Computed values

Within DFT-PBEsol, AgCuCl₂ (P3m1) (remark: doubtful: the gap is so narrow that the bands may be inverted) is found to have an electron effective mass of 0.16 electron masses.
ZrGe (Pnma) was studied in DFT-PBE (remark: doubtful), where its density of states within about 0.2 eV of the Fermi level equals 0.228 states/eV per atom.